Simulation summary

Q: What does r2SCAN+rVV10 give for Yb2Sr6As2Te5 in R-3m, rhombohedral?
A: The net magnetization is 0.00 μ_B/atom.

Task: estimate the r²SCAN result for TcIn14MgO24 in P1, triclinic (remark: the magnetic order is undecided).
Answer: net magnetization 0.07 μ_B/atom

Task: estimate the r2SCAN+rVV10 result for RbAg(OH)4 in C2/m.
Answer: net magnetization 0.00 μ_B/atom

Q: What does r²SCAN give for Ta2V4O13 in C2/m?
A: The net magnetization is 0.21 μ_B/atom.

Q: What does r²SCAN give for ZrSc3N in R3m, rhombohedral (remark: the magnetic order is undecided)?
A: The net magnetization is 0.20 μ_B/atom.

Q: What does r²SCAN give for Ti2SiB2 in Cmmm, orthorhombic?
A: The net magnetization is 0.00 μ_B/atom.

Task: estimate the r2SCAN+rVV10 result for AlTb3Br3 in Pm-3m, cubic (remark: 4f moments left out).
Answer: net magnetization 0.00 μ_B/atom

Q: What does r²SCAN give for PtCuS2 in P2/m, monoclinic?
A: The net magnetization is 0.00 μ_B/atom.

Q: What does r²SCAN give for LiNbO2 in R3m?
A: The net magnetization is 0.00 μ_B/atom.

Task: estimate the r2SCAN+U result for ordered Li2Hf0.5Ti0.5O3 in C2, monoclinic.
Answer: net magnetization 0.00 μ_B/atom

Task: estimate the r²SCAN result for Rh3ScGe2 in Imma, orthorhombic.
Answer: net magnetization 0.00 μ_B/atom

Q: What does r2SCAN+rVV10 give for Tm2MgCS2 in P-3m1 (remark: 4f moments left out)?
A: The net magnetization is 0.00 μ_B/atom.

Task: estimate the r2SCAN+rVV10 result for La4Sb3 in I-43d.
Answer: net magnetization 0.00 μ_B/atom

Q: What does r²SCAN give for NbNaTeO6 in R3, rhombohedral?
A: The net magnetization is 0.00 μ_B/atom.

Task: estimate the r²SCAN result for InZn5Te6 in P3m1, trigonal.
Answer: net magnetization 0.00 μ_B/atom

Q: What does r²SCAN give for ScHo3S6 in Ia-3, cubic (remark: 4f moments left out)?
A: The net magnetization is 0.00 μ_B/atom.

Q: What does r2SCANh give for ThZnCu23As7S32 in Cm, monoclinic?
A: The net magnetization is 0.00 μ_B/atom.

Q: What does r²SCAN give for Al17Zr36SiC18 in P-6m2, hexagonal?
A: The net magnetization is 0.00 μ_B/atom.

Q: What does r²SCAN give for ordered K1.5Na0.5RuO4 in C2/c, monoclinic?
A: The net magnetization is 0.00 μ_B/atom.

Task: estimate the r2SCAN+rVV10 result for Sn6In4Zn2Ba7Br2 in R3m, rhombohedral.
Answer: net magnetization 0.00 μ_B/atom

Task: estimate the r²SCAN result for CoCrB8 in P2_12_12, orthorhombic.
Answer: net magnetization 0.00 μ_B/atom

Task: estimate the r2SCANh result for Zn14CuTlS16 in I-42m, tetragonal.
Answer: net magnetization 0.00 μ_B/atom

Task: estimate the r²SCAN result for MoFeLaSrO6 in P2_1, monoclinic.
Answer: net magnetization 0.30 μ_B/atom

Q: What does r²SCAN give for Cu4Te2SI in I-42m, tetragonal?
A: The net magnetization is 0.00 μ_B/atom.

Q: What does HSE give for Zn3As2O8 in Cmce, orthorhombic?
A: The net magnetization is 0.00 μ_B/atom.

Q: What does r2SCAN+rVV10 give for LiNa2CN2 in P4/nmm, tetragonal?
A: The net magnetization is 0.00 μ_B/atom.

Q: What does r²SCAN give for Ga2Os3Ge3 in P-4n2, tetragonal?
A: The net magnetization is 0.00 μ_B/atom.

Task: estimate the r2SCAN+rVV10 result for Zn4As2Se in I-42d, tetragonal.
Answer: net magnetization 0.00 μ_B/atom

Task: estimate the r²SCAN result for Sc2HfZrCN3 in R3m.
Answer: net magnetization 0.00 μ_B/atom

Task: estimate the r²SCAN result for Ta2ZnO6 in P-3, trigonal.
Answer: net magnetization 0.00 μ_B/atom

Task: estimate the r²SCAN result for Y2CSe in P63/mmc.
Answer: net magnetization 0.00 μ_B/atom

Q: What does r2SCAN+rVV10 give for SrNaRb3Cl6 in R-3c, rhombohedral?
A: The net magnetization is 0.00 μ_B/atom.